Calculated properties

Task: estimate the DFT (PBE) result for B substituting for C (next to 3 Cr and 3 Mo) in TaCrMoC3 (P3m1) (under +1% of biaxial strain in the (0001) plane, 1 in 12).
Answer: DOS within ~0.4 eV of E$_{F}$ 0.541 states/eV per atom, spin polarization near the Fermi level -1.48 %, M$_{tot}$ per cell 1.311 μ_B and maximum site-projected spin moment 1.113 μ_B

Q: What does PET-OMAD-S (machine-learned potential) give for vacancy-ordered double perovskite Cs$_{2}$SnCl$_{6}$?
A: The formation enthalpy is -1.59 eV atom⁻¹.